| crystal | space group | case | functional | remark | result |
|---|---|---|---|---|---|
| alpha-Ga2O3 | R-3c | interstitial K | r2SCAN with HSE06 band edges | a lower state may be missing | highest stable defect charge state 1 e; minimum stable charge state 0.00 e |
| triclinic Ge4Se3S | P-1 | zirconium-on-germanium substitution, ordered alloy, 2i site coordinated by 1 S and 2 Se, mean distance 2.53 Å | r2SCAN+rVV10 with HSE06 band edges | a lower state may be missing; a further charge may be stable | highest stable defect charge state 2 e; minimum stable charge state 0.00 e |
| zinc-blende InAs | F-43m | Zn on In's site | r2SCAN+rVV10 with HSE06 band edges | this method missed its lab check | highest stable defect charge state 0.00 e; minimum stable charge state -1 e |
| 2H-tungsten diselenide | - | magnesium-on-tungsten substitution | HSE06 | - | highest stable defect charge state 0.00 e; minimum stable charge state -2 e |
| tetragonal BTO | P4mm | silicon-on-titanium substitution | r2SCAN with HSE06 band edges | the perfect host is probably unstable at 0 K | highest stable defect charge state 2 e; minimum stable charge state 0.00 e |
| 3R-molybdenum disulphide | - | arsenic-on-molybdenum substitution | HSE06 | this method missed its lab check | highest stable defect charge state 0.00 e |
| B-niobium(V) oxide | - | sodium in an interstitial position | r2SCAN with HSE06 band edges | a lower state may be missing; a further charge may be stable | highest stable defect charge state 1 e; minimum stable charge state 0.00 e |
| 3C-silicon carbide | F-43m | nitrogen in an interstitial position | HSE06 | a lower state may be missing; this method missed its lab check | highest stable defect charge state 2 e |